Relaxed structures from a DFT study of an adlayer of Cp on Mo/Si-terminated tetragonal MoSi2(110)

They can include metastable forms and reference structures, such as a clean host or a free molecule. Learned potentials proposed many of the starting structures, and made any amorphous part.

A slab (C25H25Mo36Si72), relaxed in rev-vdW-DF2 with the first 54 atoms held:
158
Lattice="13.6297 0 0 -6.8034 11.8102 0 0 0 25" pbc="T T F"
Si 3.422 0.648 6
Si 7.966 0.648 6
Si 12.509 0.648 6
Mo 1.138 1.968 6
Mo 5.681 1.968 6
Mo 10.224 1.968 6
Si -1.147 3.289 6
Si 3.396 3.289 6
Si 7.94 3.289 6
Si 1.154 4.585 6
Si 5.698 4.585 6
Si 10.241 4.585 6
Mo -1.13 5.905 6
Mo 3.413 5.905 6
Mo 7.956 5.905 6
Si -3.415 7.226 6
Si 1.129 7.226 6
Si 5.672 7.226 6
Si -1.113 8.521 6
Si 3.43 8.521 6
Si 7.973 8.521 6
Mo -3.398 9.842 6
Mo 1.145 9.842 6
Mo 5.689 9.842 6
Si -5.683 11.162 6
Si -1.139 11.162 6
Si 3.404 11.162 6
Mo 0 0 8.274
Mo 4.543 0 8.274
Mo 9.086 0 8.274
Si 2.259 1.321 8.274
Si 6.802 1.321 8.274
Si 11.345 1.321 8.274
Si 0.017 2.616 8.274
Si 4.56 2.616 8.274
Si 9.103 2.616 8.274
Mo -2.268 3.937 8.274
Mo 2.275 3.937 8.274
Mo 6.819 3.937 8.274
Si -0.009 5.257 8.274
Si 4.534 5.257 8.274
Si 9.077 5.257 8.274
Si -2.251 6.553 8.274
Si 2.292 6.553 8.274
Si 6.835 6.553 8.274
Mo -4.536 7.873 8.274
Mo 0.008 7.873 8.274
Mo 4.551 7.873 8.274
Si -2.277 9.194 8.274
Si 2.266 9.194 8.274
Si 6.809 9.194 8.274
Si -4.519 10.49 8.274
Si 0.024 10.49 8.274
Si 4.568 10.49 8.274
Si 3.427 0.643 10.512
Si 8.005 0.654 10.519
Mo 1.11 1.957 10.531
Mo 5.675 1.992 10.547
Mo 10.241 1.966 10.505
Si -1.16 3.301 10.509
Si 3.366 3.296 10.538
Si 7.965 3.281 10.548
Si 10.238 4.593 10.528
Mo -1.138 5.94 10.529
Mo 3.416 5.899 10.527
Mo 7.965 5.916 10.546
Si 3.444 8.498 10.537
Mo -3.407 9.813 10.55
Si -5.682 11.137 10.546
Si -1.145 11.183 10.538
Si 12.512 0.639 10.591
Si 1.132 4.6 10.557
Si 5.683 4.572 10.591
Si -3.427 7.23 10.592
Si 1.144 7.226 10.573
Si 5.673 7.207 10.557
Si -1.109 8.535 10.567
Si 7.975 8.501 10.596
Mo 5.702 9.822 10.556
Mo 1.143 9.851 10.57
Si 3.425 11.161 10.585
Mo 4.504 0.027 12.692
Mo 9.106 0.035 12.723
Si 2.271 1.27 12.682
Si 6.892 1.338 12.683
Mo 2.197 3.919 12.7
Mo -2.263 3.973 12.65
Si 2.375 9.137 12.743
Si 11.36 1.352 12.841
Si 9.196 2.604 12.818
Si -0.092 2.706 12.766
Si 4.418 2.668 12.841
Mo 6.832 3.905 12.768
Si 9.062 5.117 12.756
Si -0.038 5.334 12.825
Si 6.745 6.43 12.761
Si -2.198 6.544 12.811
Si 2.293 6.483 12.834
Mo 4.544 7.831 12.754
Mo 0.004 7.934 12.78
Si 6.757 9.202 12.826
Si -2.158 9.326 12.802
Si -4.489 10.509 12.776
Si -0.011 10.654 12.839
Mo -6.781 11.794 12.788
Si 4.437 5.205 12.876
Si 4.58 10.479 12.894
Mo 9.012 7.713 13.257
C 6.466 2.253 14.5
C 1.308 9.068 14.484
C 1.188 1.184 14.571
C 4.992 1.904 14.62
C 0.834 2.654 14.581
C 0.964 10.537 14.606
H 4.744 0.824 14.834
H 1.651 3.404 14.802
H 1.835 11.22 14.841
H 2.266 8.744 14.942
H 2.153 0.855 15.007
H 7.213 1.562 14.953
H 5.491 7.451 14.984
C -0.004 0.489 15.096
C 6.59 3.637 15.052
C 0.16 8.325 15.069
C 9.251 6.441 15.242
C 4.524 7.887 15.246
H 9.477 5.377 15.297
C 7.956 7.032 15.283
H -2.336 7.36 15.321
C -3.415 7.489 15.277
C 8.118 8.445 15.343
C -4.116 8.73 15.34
C -0.416 2.764 15.363
H 7.027 6.477 15.382
H -3.658 9.711 15.425
H 7.534 3.936 15.517
H 0.338 7.347 15.523
H 7.312 9.167 15.457
C 12.739 1.501 15.629
C 4.43 2.901 15.569
H -0.909 3.706 15.606
H 5.119 10.042 15.618
C -0.169 10.59 15.563
H 6.908 11.326 15.582
C 5.347 3.891 15.774
H 3.371 6.02 15.782
C -0.612 9.322 15.802
C 4.484 9.196 15.88
H 3.41 2.884 15.951
C 3.57 7.072 15.977
H -0.605 11.506 15.96
H 11.812 1.277 16.159
H 5.181 4.774 16.393
H -1.434 9.079 16.475
C 2.97 7.855 16.948
C 3.529 9.177 16.881
H 3.242 10.018 17.513
H 2.185 7.539 17.635

A slab (C30H30Mo36Si72), relaxed in rev-vdW-DF2 with the first 54 atoms held:
168
Lattice="13.6297 0 0 -6.8034 11.8102 0 0 0 25" pbc="T T F"
Si 3.422 0.648 6
Si 7.966 0.648 6
Si 12.509 0.648 6
Mo 1.138 1.968 6
Mo 5.681 1.968 6
Mo 10.224 1.968 6
Si -1.147 3.289 6
Si 3.396 3.289 6
Si 7.94 3.289 6
Si 1.154 4.585 6
Si 5.698 4.585 6
Si 10.241 4.585 6
Mo -1.13 5.905 6
Mo 3.413 5.905 6
Mo 7.956 5.905 6
Si -3.415 7.226 6
Si 1.129 7.226 6
Si 5.672 7.226 6
Si -1.113 8.521 6
Si 3.43 8.521 6
Si 7.973 8.521 6
Mo -3.398 9.842 6
Mo 1.145 9.842 6
Mo 5.689 9.842 6
Si -5.683 11.162 6
Si -1.139 11.162 6
Si 3.404 11.162 6
Mo 0 0 8.274
Mo 4.543 0 8.274
Mo 9.086 0 8.274
Si 2.259 1.321 8.274
Si 6.802 1.321 8.274
Si 11.345 1.321 8.274
Si 0.017 2.616 8.274
Si 4.56 2.616 8.274
Si 9.103 2.616 8.274
Mo -2.268 3.937 8.274
Mo 2.275 3.937 8.274
Mo 6.819 3.937 8.274
Si -0.009 5.257 8.274
Si 4.534 5.257 8.274
Si 9.077 5.257 8.274
Si -2.251 6.553 8.274
Si 2.292 6.553 8.274
Si 6.835 6.553 8.274
Mo -4.536 7.873 8.274
Mo 0.008 7.873 8.274
Mo 4.551 7.873 8.274
Si -2.277 9.194 8.274
Si 2.266 9.194 8.274
Si 6.809 9.194 8.274
Si -4.519 10.49 8.274
Si 0.024 10.49 8.274
Si 4.568 10.49 8.274
Si 12.543 0.636 10.533
Mo 1.152 1.963 10.521
Mo 5.67 1.967 10.513
Si 7.908 3.306 10.55
Si 10.275 4.573 10.533
Mo -1.116 5.899 10.521
Mo 3.402 5.904 10.513
Si 5.641 7.243 10.55
Si 8.008 8.51 10.533
Mo -3.384 9.836 10.521
Mo 1.134 9.84 10.513
Si 3.373 11.179 10.55
Si 3.426 0.653 10.584
Si 7.943 0.655 10.554
Mo 10.224 1.991 10.569
Si -1.115 3.287 10.561
Si 3.403 3.286 10.576
Si 1.159 4.589 10.584
Si 5.675 4.592 10.554
Mo 7.956 5.928 10.569
Si -3.382 7.223 10.561
Si 1.135 7.223 10.576
Si -1.109 8.526 10.584
Si 3.408 8.529 10.554
Mo 5.688 9.864 10.569
Si -5.65 11.16 10.561
Si -1.133 11.16 10.576
Mo 9.03 0.045 12.719
Si 11.46 1.278 12.702
Mo 6.762 3.982 12.719
Si 9.192 5.215 12.702
Mo 4.494 7.919 12.719
Si 6.925 9.152 12.702
Mo 4.543 0.004 12.782
Si 6.732 1.387 12.798
Si 0.107 2.58 12.802
Si 4.575 2.619 12.844
Si 8.949 2.659 12.846
Mo -2.249 3.92 12.78
Mo 2.275 3.941 12.782
Si 4.464 5.324 12.798
Si -2.161 6.517 12.802
Si 2.308 6.556 12.843
Si 6.681 6.596 12.845
Mo -4.517 7.857 12.78
Mo 0.008 7.878 12.782
Si 2.196 9.261 12.798
Si -4.428 10.454 12.802
Si 0.04 10.493 12.843
Si 4.413 10.533 12.846
Mo -6.784 11.793 12.78
Si 2.255 1.321 12.855
Si -0.013 5.258 12.854
Si -2.28 9.195 12.855
C 11.007 2.225 14.464
C 8.739 6.162 14.464
C 6.471 10.099 14.464
C 9.563 1.807 14.599
C 7.295 5.744 14.599
C 5.027 9.681 14.599
H 9.382 0.699 14.78
H 11.771 1.515 14.845
H 7.114 4.636 14.779
H 9.503 5.452 14.846
H 4.845 8.573 14.78
H 7.235 9.388 14.845
C 4.578 0.096 15.147
C 11.116 3.549 15.113
C 2.306 4.032 15.147
C 8.848 7.486 15.113
C 0.039 7.967 15.147
C 6.581 11.422 15.113
H 3.032 3.208 15.157
H 0.762 7.141 15.158
H -1.501 11.08 15.158
H -1.555 3.929 15.475
H -3.823 7.865 15.475
H -6.09 11.802 15.475
H 5.974 1.823 15.589
C 8.994 2.713 15.618
H 0.454 2.825 15.602
H 3.7 5.762 15.592
C 6.726 6.649 15.617
H -1.816 6.765 15.602
H 1.437 9.693 15.592
C 4.458 10.586 15.618
H -4.08 10.702 15.604
C 5.013 1.347 15.768
C 1.011 3.751 15.76
C 2.739 5.283 15.77
C -1.257 7.689 15.759
C 0.475 9.217 15.77
C -3.521 11.627 15.76
C 9.911 3.69 15.909
C 7.643 7.627 15.909
C 5.376 11.564 15.909
H 7.991 2.621 16.034
H 5.723 6.558 16.033
H 3.456 10.496 16.034
C 2.955 0.843 16.625
C 4.04 1.786 16.64
C 0.683 4.774 16.627
C 1.766 5.719 16.644
C -1.584 8.714 16.625
C -0.498 9.656 16.642
H 12.035 0.536 16.656
H 9.766 4.472 16.656
H 7.498 8.409 16.656
H 2.047 0.928 17.221
H 4.07 2.697 17.238
H -0.226 4.856 17.224
H 1.795 6.628 17.244
H -2.493 8.799 17.221
H -0.468 10.566 17.241

A slab (C30H30Mo36Si72), relaxed in rev-vdW-DF2 with the first 54 atoms held:
168
Lattice="13.6297 0 0 -6.8034 11.8102 0 0 0 25" pbc="T T F"
Si 3.422 0.648 6
Si 7.966 0.648 6
Si 12.509 0.648 6
Mo 1.138 1.968 6
Mo 5.681 1.968 6
Mo 10.224 1.968 6
Si -1.147 3.289 6
Si 3.396 3.289 6
Si 7.94 3.289 6
Si 1.154 4.585 6
Si 5.698 4.585 6
Si 10.241 4.585 6
Mo -1.13 5.905 6
Mo 3.413 5.905 6
Mo 7.956 5.905 6
Si -3.415 7.226 6
Si 1.129 7.226 6
Si 5.672 7.226 6
Si -1.113 8.521 6
Si 3.43 8.521 6
Si 7.973 8.521 6
Mo -3.398 9.842 6
Mo 1.145 9.842 6
Mo 5.689 9.842 6
Si -5.683 11.162 6
Si -1.139 11.162 6
Si 3.404 11.162 6
Mo 0 0 8.274
Mo 4.543 0 8.274
Mo 9.086 0 8.274
Si 2.259 1.321 8.274
Si 6.802 1.321 8.274
Si 11.345 1.321 8.274
Si 0.017 2.616 8.274
Si 4.56 2.616 8.274
Si 9.103 2.616 8.274
Mo -2.268 3.937 8.274
Mo 2.275 3.937 8.274
Mo 6.819 3.937 8.274
Si -0.009 5.257 8.274
Si 4.534 5.257 8.274
Si 9.077 5.257 8.274
Si -2.251 6.553 8.274
Si 2.292 6.553 8.274
Si 6.835 6.553 8.274
Mo -4.536 7.873 8.274
Mo 0.008 7.873 8.274
Mo 4.551 7.873 8.274
Si -2.277 9.194 8.274
Si 2.266 9.194 8.274
Si 6.809 9.194 8.274
Si -4.519 10.49 8.274
Si 0.024 10.49 8.274
Si 4.568 10.49 8.274
Si 3.431 0.643 10.531
Si 12.52 0.626 10.527
Si 7.949 0.665 10.541
Mo 1.158 1.972 10.534
Mo 5.655 1.983 10.519
Si -1.128 3.286 10.539
Si 5.677 4.603 10.548
Si 10.272 4.571 10.531
Mo -1.101 5.889 10.545
Si 8.01 8.505 10.527
Mo -3.383 9.829 10.519
Mo 1.13 9.857 10.489
Si -1.131 11.159 10.532
Mo 10.225 1.998 10.558
Si 3.384 3.293 10.583
Si 7.909 3.309 10.555
Si 1.169 4.582 10.588
Mo 3.388 5.891 10.556
Mo 7.961 5.926 10.567
Si -3.376 7.217 10.568
Si 1.13 7.256 10.559
Si 5.642 7.255 10.553
Si -1.097 8.526 10.575
Si 3.414 8.554 10.587
Mo 5.695 9.867 10.565
Si -5.652 11.14 10.552
Si 3.363 11.167 10.564
Mo 9.032 0.063 12.697
Si 2.262 1.153 12.736
Si 11.406 1.242 12.709
Si -0.004 2.534 12.708
Mo 6.746 3.993 12.719
Si 9.191 5.199 12.697
Mo 4.515 7.914 12.743
Si 6.92 9.158 12.689
Si 0.041 10.541 12.731
Mo -2.23 11.793 12.72
Si 6.747 1.374 12.803
Si 4.602 2.594 12.784
Mo -2.237 3.915 12.775
Si -0.017 5.267 12.822
Si 4.507 5.355 12.784
Si -2.173 6.533 12.83
Si 2.3 6.824 12.791
Mo -4.516 7.846 12.78
Mo 0.01 7.855 12.77
Si -2.257 9.192 12.825
Si -4.408 10.421 12.805
Mo -6.779 11.783 12.751
Si 8.948 2.673 12.876
Si 6.714 6.617 12.851
Si 4.4 10.524 12.892
Mo 2.228 3.696 13.237
Si 2.17 9.327 13.288
C 6.534 10.12 14.444
C 10.997 2.247 14.489
C 8.751 6.155 14.471
C 9.542 1.864 14.635
C 7.304 5.747 14.596
C 5.083 9.773 14.673
H 4.133 0.781 14.775
H 9.334 0.761 14.801
H 7.113 4.637 14.765
H 9.513 5.429 14.824
H 7.277 9.369 14.792
H 11.735 1.498 14.85
H 4.885 8.684 14.885
H -0.548 9.725 15.028
C 11.142 3.562 15.144
C 8.874 7.464 15.137
C 0.231 8.964 15.055
C 6.774 11.439 15.076
C 2.324 2.415 15.236
C 1.075 3.096 15.206
C 1.335 4.492 15.244
C -2.084 11.758 15.194
H 0.103 2.613 15.267
C 3.36 3.393 15.297
C 2.749 4.68 15.303
H 0.584 5.274 15.284
C 1.673 9.314 15.264
H 2.455 1.343 15.357
H 4.424 3.188 15.405
H 3.256 5.636 15.395
H -1.531 3.906 15.537
H -3.797 7.825 15.519
H -5.862 11.672 15.465
C 6.736 6.654 15.614
C 0.017 7.703 15.628
H 1.851 10.346 15.585
H 6.609 1.08 15.659
C 9.005 2.775 15.669
H -3.699 10.258 15.699
C 4.642 10.72 15.73
H -0.964 7.245 15.755
C 5.916 0.285 15.932
C 9.94 3.735 15.947
C 7.66 7.62 15.92
C 5.619 11.648 15.944
H 5.719 6.584 15.999
C -2.744 10.716 15.955
H 8.001 2.715 16.087
C 2.195 8.248 16.113
H 3.673 10.706 16.221
C 1.223 7.306 16.316
H 3.21 8.209 16.509
H 12.361 0.634 16.689
H 9.809 4.534 16.679
H 7.51 8.412 16.656
H 1.332 6.411 16.924
C -0.808 11.275 17.046
C -1.959 10.419 17.059
H -2.17 9.659 17.812
H -0.011 11.274 17.789

A slab (C30H30Mo36Si72), relaxed in rev-vdW-DF2 with the first 54 atoms held:
168
Lattice="13.6297 0 0 -6.8034 11.8102 0 0 0 25" pbc="T T F"
Si 3.422 0.648 6
Si 7.966 0.648 6
Si 12.509 0.648 6
Mo 1.138 1.968 6
Mo 5.681 1.968 6
Mo 10.224 1.968 6
Si -1.147 3.289 6
Si 3.396 3.289 6
Si 7.94 3.289 6
Si 1.154 4.585 6
Si 5.698 4.585 6
Si 10.241 4.585 6
Mo -1.13 5.905 6
Mo 3.413 5.905 6
Mo 7.956 5.905 6
Si -3.415 7.226 6
Si 1.129 7.226 6
Si 5.672 7.226 6
Si -1.113 8.521 6
Si 3.43 8.521 6
Si 7.973 8.521 6
Mo -3.398 9.842 6
Mo 1.145 9.842 6
Mo 5.689 9.842 6
Si -5.683 11.162 6
Si -1.139 11.162 6
Si 3.404 11.162 6
Mo 0 0 8.274
Mo 4.543 0 8.274
Mo 9.086 0 8.274
Si 2.259 1.321 8.274
Si 6.802 1.321 8.274
Si 11.345 1.321 8.274
Si 0.017 2.616 8.274
Si 4.56 2.616 8.274
Si 9.103 2.616 8.274
Mo -2.268 3.937 8.274
Mo 2.275 3.937 8.274
Mo 6.819 3.937 8.274
Si -0.009 5.257 8.274
Si 4.534 5.257 8.274
Si 9.077 5.257 8.274
Si -2.251 6.553 8.274
Si 2.292 6.553 8.274
Si 6.835 6.553 8.274
Mo -4.536 7.873 8.274
Mo 0.008 7.873 8.274
Mo 4.551 7.873 8.274
Si -2.277 9.194 8.274
Si 2.266 9.194 8.274
Si 6.809 9.194 8.274
Si -4.519 10.49 8.274
Si 0.024 10.49 8.274
Si 4.568 10.49 8.274
Si 7.995 0.633 10.549
Mo 1.124 1.975 10.518
Mo 10.235 1.97 10.515
Si 3.359 3.303 10.531
Si 5.727 4.57 10.549
Mo -1.144 5.912 10.518
Mo 7.967 5.907 10.515
Si 1.091 7.24 10.531
Si 3.459 8.507 10.549
Mo -3.412 9.849 10.518
Mo 5.7 9.844 10.515
Si -1.177 11.176 10.531
Si 3.387 0.652 10.56
Si 12.502 0.65 10.588
Mo 5.676 1.947 10.569
Si -1.15 3.282 10.574
Si 7.962 3.284 10.555
Si 1.119 4.588 10.56
Si 10.234 4.587 10.588
Mo 3.408 5.884 10.569
Si -3.418 7.218 10.574
Si 5.694 7.221 10.555
Si -1.149 8.525 10.56
Si 7.967 8.524 10.588
Mo 1.141 9.821 10.569
Si -5.686 11.155 10.574
Si 3.427 11.157 10.555
Si 4.438 2.667 12.698
Mo 6.867 3.89 12.717
Si 2.17 6.604 12.698
Mo 4.599 7.827 12.717
Si -0.098 10.541 12.698
Mo 2.332 11.764 12.717
Mo 4.513 0.026 12.782
Mo 13.618 0.016 12.777
Si 6.952 1.278 12.84
Si 2.167 1.368 12.794
Si 9.181 2.549 12.797
Si 0.009 2.621 12.842
Mo 2.245 3.963 12.781
Mo 11.351 3.953 12.777
Si 4.684 5.215 12.839
Si -0.101 5.305 12.794
Si 6.913 6.486 12.796
Si -2.259 6.558 12.843
Mo -0.022 7.9 12.782
Mo 9.083 7.889 12.777
Si -2.369 9.241 12.795
Si 2.417 9.151 12.839
Si 4.646 10.422 12.797
Si -4.527 10.495 12.843
Si 11.325 1.304 12.89
Si 9.057 5.24 12.888
Si 6.789 9.176 12.889
C 4.891 1.728 14.461
C 2.623 5.664 14.462
C 0.355 9.601 14.461
C 6.338 2.131 14.592
C 4.07 6.069 14.592
C 1.803 10.006 14.591
H 4.136 2.453 14.834
H 6.526 3.237 14.776
H 1.868 6.39 14.835
H 4.257 7.175 14.775
H -0.399 10.327 14.834
H 1.989 11.113 14.774
C 13.457 0.187 15.131
C 4.761 0.412 15.119
H 11.674 3.136 15.147
C 11.193 4.123 15.131
C 2.495 4.348 15.12
C 8.923 8.057 15.131
C 0.227 8.286 15.12
H 7.121 11.004 15.147
H 9.398 7.068 15.15
H 3.8 0.049 15.493
H 9.05 3.477 15.475
H 1.533 3.985 15.493
H 6.777 7.42 15.475
H -0.734 7.923 15.494
H 4.503 11.378 15.479
C 6.901 1.218 15.61
H 1.623 1.46 15.643
C 4.634 5.156 15.609
H -0.658 5.418 15.646
C 2.367 9.094 15.608
H -2.924 9.346 15.646
C 12.102 0.29 15.663
C 9.836 4.208 15.661
C 7.565 8.149 15.66
C 0.556 1.273 15.769
C -1.723 5.219 15.771
C -3.99 9.151 15.769
C 5.97 0.256 15.91
C 3.704 4.194 15.91
C 1.437 8.132 15.91
H 7.913 1.288 16.009
H 5.646 5.226 16.007
H 3.379 9.165 16.006
C 12.033 1.368 16.526
C 9.751 5.286 16.523
C 7.484 9.229 16.52
C -0.302 1.983 16.587
C -2.591 5.917 16.588
C -4.856 9.855 16.584
H 3.843 3.41 16.658
H 1.576 7.348 16.658
H -0.695 11.283 16.658
H 11.15 1.706 17.068
H 8.863 5.614 17.063
H 6.597 9.561 17.058
H -0.057 2.865 17.18
H -2.358 6.801 17.181
H -4.62 10.74 17.175

A slab (C30H30Mo36Si72), relaxed in rev-vdW-DF2 with the first 54 atoms held:
168
Lattice="13.6297 0 0 -6.8034 11.8102 0 0 0 25" pbc="T T F"
Si 3.422 0.648 6
Si 7.966 0.648 6
Si 12.509 0.648 6
Mo 1.138 1.968 6
Mo 5.681 1.968 6
Mo 10.224 1.968 6
Si -1.147 3.289 6
Si 3.396 3.289 6
Si 7.94 3.289 6
Si 1.154 4.585 6
Si 5.698 4.585 6
Si 10.241 4.585 6
Mo -1.13 5.905 6
Mo 3.413 5.905 6
Mo 7.956 5.905 6
Si -3.415 7.226 6
Si 1.129 7.226 6
Si 5.672 7.226 6
Si -1.113 8.521 6
Si 3.43 8.521 6
Si 7.973 8.521 6
Mo -3.398 9.842 6
Mo 1.145 9.842 6
Mo 5.689 9.842 6
Si -5.683 11.162 6
Si -1.139 11.162 6
Si 3.404 11.162 6
Mo 0 0 8.274
Mo 4.543 0 8.274
Mo 9.086 0 8.274
Si 2.259 1.321 8.274
Si 6.802 1.321 8.274
Si 11.345 1.321 8.274
Si 0.017 2.616 8.274
Si 4.56 2.616 8.274
Si 9.103 2.616 8.274
Mo -2.268 3.937 8.274
Mo 2.275 3.937 8.274
Mo 6.819 3.937 8.274
Si -0.009 5.257 8.274
Si 4.534 5.257 8.274
Si 9.077 5.257 8.274
Si -2.251 6.553 8.274
Si 2.292 6.553 8.274
Si 6.835 6.553 8.274
Mo -4.536 7.873 8.274
Mo 0.008 7.873 8.274
Mo 4.551 7.873 8.274
Si -2.277 9.194 8.274
Si 2.266 9.194 8.274
Si 6.809 9.194 8.274
Si -4.519 10.49 8.274
Si 0.024 10.49 8.274
Si 4.568 10.49 8.274
Si 3.443 0.624 10.498
Si 12.542 0.612 10.512
Mo 1.11 1.955 10.546
Mo 10.227 1.965 10.545
Si -1.166 3.316 10.536
Si 3.363 3.308 10.537
Si 7.939 3.299 10.54
Mo -1.131 5.917 10.504
Mo 3.415 5.911 10.522
Mo 7.951 5.906 10.53
Mo -3.395 9.827 10.515
Mo 5.703 9.827 10.52
Mo 1.158 9.851 10.528
Si 7.994 0.635 10.561
Mo 5.678 1.99 10.573
Si 1.132 4.61 10.554
Si 5.685 4.591 10.587
Si 10.229 4.608 10.561
Si -3.401 7.228 10.579
Si 1.127 7.231 10.581
Si 5.671 7.216 10.574
Si -1.097 8.537 10.59
Si 3.424 8.515 10.572
Si 7.975 8.509 10.572
Si -5.659 11.125 10.561
Si 3.419 11.138 10.568
Si -1.121 11.152 10.597
Si 2.301 1.231 12.643
Si 11.485 1.255 12.646
Mo 4.517 0.025 12.703
Mo 2.193 3.945 12.706
Mo 11.332 3.973 12.711
Mo 9.166 0.05 12.781
Si 6.912 1.304 12.751
Si 4.393 2.64 12.794
Si -0.091 2.722 12.824
Si 9.082 2.736 12.831
Mo 6.776 3.94 12.786
Si 4.426 5.231 12.839
Si -0.086 5.313 12.814
Si 2.29 6.527 12.826
Si 6.842 6.531 12.817
Si -2.241 6.554 12.807
Mo 0.018 7.874 12.785
Mo 4.52 7.862 12.788
Mo 9.102 7.851 12.783
Si -2.232 9.241 12.835
Si 2.242 9.245 12.8
Si 6.794 9.18 12.812
Si -4.432 10.416 12.807
Si 4.64 10.419 12.808
Mo -6.773 11.784 12.783
Si 9.011 5.298 12.87
Si 0.042 10.644 13.275
C 10.533 1.172 14.401
C 1.362 1.166 14.458
C 6.353 2.303 14.513
C 4.927 1.824 14.605
C 0.965 2.624 14.568
C 10.209 2.627 14.605
H 11.556 0.854 14.712
H 11.103 3.321 14.738
H 1.804 3.372 14.735
H 4.774 0.72 14.804
H 2.356 0.86 14.859
C 0.83 8.849 14.905
H 7.131 1.668 14.985
H 5.41 7.383 14.971
C 0.269 0.398 15.111
C 9.513 0.391 15.121
C 6.331 3.68 15.056
H 1.896 8.764 15.13
C -0.056 7.757 15.169
C 4.425 7.845 15.172
C 9.108 7.769 15.162
H -3.748 8.544 15.151
C 0.084 10.139 15.179
H 7.225 4.188 15.414
C 4.256 2.763 15.527
H 0.307 6.769 15.458
H 7.311 9.082 15.539
H -6.329 11.223 15.536
H 2.918 11.182 15.458
C -0.091 2.658 15.603
H -3.287 5.913 15.608
C 9.273 2.634 15.733
H 3.218 5.991 15.662
C 9.41 6.463 15.745
C 7.809 8.127 15.7
C -1.28 8.329 15.721
C -1.206 9.691 15.74
H 5.137 9.937 15.67
C 5.078 3.837 15.751
H 0.627 10.894 15.761
C -0.46 1.375 15.909
H 3.254 2.634 15.929
C 3.48 7.016 15.919
C 4.471 9.107 15.908
C 8.885 1.346 16.014
H -0.524 3.573 16.006
H -2.113 7.732 16.084
H -1.996 10.363 16.078
H 8.922 3.534 16.226
H 4.84 4.702 16.367
C 7.349 7.104 16.514
C 8.351 6.086 16.553
H 12.424 1.106 16.66
H 8.206 1.068 16.823
C 2.991 7.737 16.987
C 3.6 9.041 16.976
H 6.407 7.097 17.061
H 8.286 5.183 17.16
H 2.246 7.397 17.706
H 3.409 9.833 17.701
